When a Mo-for-Ti substitution in tetragonal strontium titanium oxide (net spin 0 μB at charge +2 and 1 μB at charge +1) is calculated with HISS + one-dimensional multiphonon theory with HSE06 coupling (remark: the carrier changes its orbital on the way; depends on the cell's size; may include a distortion of the host itself; depends on where the coupling is taken; such values missed their lab check badly, and real capture can be far faster), the direct multiphonon capture cross-section at 300 K (hole capture at charge +1) is 4.3e-22 cm². We ran r²SCAN+rVV10 on the band of the O-H stretch of weakly hydrogen-bonded OH bonded to Si (the higher in wavenumber of 2 such; 2 modes per cell) at the reacting site before the step O-H* + Hf(MeCp)2Me(OMe) → O-Hf(MeCp)Me(OMe)* + MeCpH on α-cristobalite SiO2(101) with 4.9 single silanols per nm² (1.6 nm² cell) (remark: such values missed their lab check in r2SCAN+rVV10) and found that its harmonic wavenumber (intensity-weighted mean) is 3773 cm-1 and its harmonic wavenumber with D in place of H is 2747 cm-1. We ran TASK on C_O near the a-HfO2/a-InGaZnO4 interface (3.1 Å into the amorphous InGaZnO4 from interface 1) (remark: one site in one model; the glass itself may hold the carrier; includes a wider rearrangement of the stack; an unsure charge correction; its depth differs with its charge; the same calculation in HSE06 missed its lab check) and found that its transition level above valence band of amorphous InGaZnO4 (+6/+2) is 2.42 eV. When As on Si's site next to Mg on Si's site in 4H-SiC (P63mc) (4H polytype, charge 0, spin 1/2, on the quasi-cubic site of Si and the quasi-cubic site of Si, about C1 symmetry, nucleus: Mg with 4 C at 2.06 to 2.17 Å, part of the defect, 2.17 Å from the atom with the most spin) is calculated with DD-PBE0 on HSE06 geometries (remark: the isotropic part lacks core polarization), the isotropic ²⁵Mg hyperfine coupling a is 4.26 MHz and the axial ²⁵Mg hyperfine coupling b (A∥ = a + 2b) is -3.27 MHz. We ran RPBE on r²SCAN+rVV10 geometries on a shorted FeCAP made of (001)-oriented Pca21 Hf0.5Zr0.5O2 and Cu(111) electrodes (8 cation planes thick, ordered alloy, fcc Cu strained to fit the film, abrupt single-domain model, polarization counted from cubic fluorite) (remark: the same calculation in HSE06 missed its lab check) and found that its electron barrier (interface that the polarization points toward) is 2.49 eV and its hole barrier (interface that the polarization points toward) is 1.68 eV. We ran G0W0@ωB97X-D3(BJ)//ωB97X-D3(BJ) on gaseous SiMe(OEt) (name: ethoxo(methyl)silicon) and found that its binding energy of occupied level 1 (counted from the highest, with levels of like energy grouped) is 8.5 eV, its binding energy of occupied level 2 (counted from the highest, with levels of like energy grouped) is 11.3 eV, its binding energy of occupied level 3 (counted from the highest, with levels of like energy grouped) is 11.8 eV, its binding energy of occupied level 4 (counted from the highest, with levels of like energy grouped) is 12.9 eV, its binding energy of occupied level 5 (counted from the highest, with levels of like energy grouped) is 13.6 eV and its binding energy of occupied level 6 (counted from the highest, with levels of like energy grouped) is 14.0 eV. When a V_O–2F complex near the a-Al2O3/β-Ga2O3(-201) interface (0.7 Å into the amorphous Al2O3 from interface 2) is calculated with r2SCAN meta-GGA (remark: one site in one model; a lower structure may be missing; includes a wider rearrangement of the stack; not checked against measurements), the binding energy (positive if bound) relative to 2 free F atoms (Fermi level at the VBM of β-Ga2O3) is 6.22 eV and the binding energy (positive if bound) relative to 2 free F atoms (Fermi level at mid-gap of β-Ga2O3) is 9.03 eV. When the band of the rock of AsH2 bonded to Si (one mode per cell) at the reacting site after the step AsH3(g) → AsH2* + H* (at an adatom and the nearest rest atom (bare Si and bare Si)) on clean Si(111)-(2×2) adatom surface (1.5 nm² cell) is calculated with GGA-PBEsol (remark: the product may have lower forms), the harmonic wavenumber is 568 cm-1. We ran PBE0-D3(BJ)/SMD//B3LYP-D4 on the cleavage of the Ge–O bond by aqueous HF2⁻ in the Ge(OH)3-OGe(OH)3 cluster model of GeO2 (1 further explicit water, etchant at 1 mol/L, associative path) (remark: this method missed its lab check; with so few waters the barrier may be far off) and found that its Gibbs energy barrier at 25 °C (largest rise from the reactants or any minimum reached first) is 27.5 kJ/mol and its log10 of the Eyring rate per bond in s⁻¹ (25 °C, 1 mol/L of etchant) is 8.0. When bulk InSb (F-43m) in which 1.56% of the antimony sites are occupied by germanium (impurity density 2.3×10²⁰ cm⁻³) (periodic array of neutral dopants, at the undoped r2SCAN+rVV10 lattice, no spin-orbit coupling) is calculated with r2SCAN meta-GGA (remark: the same calculation in HSE06 missed its lab check), the rise of the absorption edge (undoped host with as many holes in rigid bands) is 0.257 eV, the optical effective mass (undoped host with as many holes in rigid bands) is 0.364 m_e and the unscreened plasma energy (undoped host with as many holes in rigid bands) is 0.924 eV. When an O atom (of a hydroxyl; neighbours Zn at 1.91 Å (which has 4 O), Zn at 1.94 Å (4 O), Zn at 2.13 Å (5 O); H at 0.994 Å; 0.99 Å from the defect) at interstitial H (charge -1; as a hydroxyl; nearest metals Zn at 2.0 Å, Zn at 2.3 Å, Zn at 2.5 Å, Zn at 2.5 Å and Zn at 2.8 Å) in a-InZnO (In:Zn = 1:5) is calculated with HSE06 on r²SCAN geometries (remark: such values missed their lab check; a learned potential made the glass; it may ionize in a larger cell; metals trap two of the electrons, and in HSE06 such forms are almost never as stable as charge +1; the sign means little, as η is near 1), the quadrupole coupling C_Q of ¹⁷O is -4.65 MHz and the field-gradient asymmetry η is 0.91. We ran r²SCAN ΔSCF on r²SCAN+rVV10 geometries on an O atom (in C5HF4O2; bonded to C, and to 3 Ti of the surface; one of 2 alike) of reacted hexafluoroacetylacetone (enol) (split into C5HF4O2 (on Ti), 2 × F (on Ti) and H (on Ti)) on clean Ti(0001) (coverage 0.84 per nm²) (remark: its lab check passed, but had no case like this; other products may be lower) and found that its core-level O 1s binding energy (from the Fermi level, calibrated to one measured line) is 532.70 eV.